Simulation summary

When Ge substituting for Si in ZnSiPAs [Cc] (1 in 8) is calculated with rev-vdW-DF2 (remark: doubtful: it includes the strain energy of another functional's geometry), the substitution energy is 0.31 eV.
We ran r2SCAN+rVV10 on Br substituting for S (next to 2 Si) in SnSiS4 [P-4m2] (1 in 16) (remark: doubtful: it includes the strain energy of another functional's geometry) and found that its substitution energy is 1.00 eV.
We ran PET-OMAD-S (machine-learned potential) on Ta substituting for Hf in HfTi4N5 [R-3m] (1 in 4) and found that its substitution energy is 1.33 eV.
We ran PET-MAD-S 1.6 (machine-learned potential) on a Pt atom occupying a Pd lattice site (PtPd) in palladium silicide [I4/mmm, No. 139] (+1.5% (001) epitaxial strain, dopant fraction 1/16) and found that its substitution energy is -0.25 eV.
When an In atom occupying a Ge lattice site (InGe) (next to 1 Ge and 3 Sn) in SnGeSi [P3m1, No. 156] (substituted fraction x = 1/8) is calculated with PBEsol+D3(BJ) (remark: doubtful: it includes the strain energy of another functional's geometry), the substitution energy is 0.68 eV.
We ran r2SCAN+D4 on Te substituting for I (site 1 of 2) in 4H-CdI2 [P63mc] (1 in 16) (remark: doubtful: it includes the strain energy of another functional's geometry) and found that its substitution energy is 2.05 eV.
When Bi substituting for Ta in TaWMoN3 [P3m1] (1 in 4) is calculated with optB88-vdW (remark: doubtful: it includes the strain energy of another functional's geometry), the substitution energy is 7.36 eV.
When a Nb atom occupying a Ti lattice site (NbTi) in TiTaC [Imma, No. 74] (substituted fraction x = 1/8) is calculated with GGA-PBEsol, the substitution energy is 0.35 eV.
We ran GGA-PBEsol on a P atom occupying a S lattice site (PS) in zinc sulphide [R3m, No. 160] (-1% (111) epitaxial strain, dopant fraction 1/16) and found that its substitution energy is 2.42 eV.
When a Sn atom occupying a Ga lattice site (SnGa) in IGZO [R3m, No. 160] (substituted fraction x = 1/4) is calculated with PBE+D3(BJ) (remark: doubtful: it includes the strain energy of another functional's geometry), the substitution energy is 2.05 eV.
When a Pb atom occupying a Ba lattice site (PbBa) in ordered BaZr0.5Ti0.5O3 [Fm-3m, No. 225] (substituted fraction x = 1/8) is calculated with PET-OMat-S (machine-learned potential), the substitution energy is 4.04 eV.
When a C atom occupying a N lattice site (CN) (next to 4 Nb and 2 Ta) in ordered Ta0.5Nb0.5N [Imm2, No. 44] (substituted fraction x = 1/16) is calculated with r²SCAN, the substitution energy is 1.82 eV.
When Sb substituting for Zn in defect chalcopyrite ZnGa2S4 [I-4] (1 in 5) is calculated with r²SCAN, the substitution energy is 3.89 eV.
We ran SevenNet-0 (machine-learned potential) on O substituting for N in Ti2CN [Pmmn] (1 in 8) and found that its substitution energy is -1.89 eV.
When a P atom occupying a Se lattice site (PSe) (site 3 of 4) in ordered W0.75Mo0.25Se2 [Pmm2, No. 25] (substituted fraction x = 1/16) is calculated with GGA-PBE (remark: doubtful: it includes the strain energy of another functional's geometry), the substitution energy is 1.11 eV.
When a Si atom occupying an Al lattice site (SiAl) in ordered Sc0.5Al0.5N [C2/m, No. 12] (+1% biaxial strain in the (001) plane (cubic {311}), 1 in 8 substituted) is calculated with GGA-PBEsol, the substitution energy is 1.78 eV.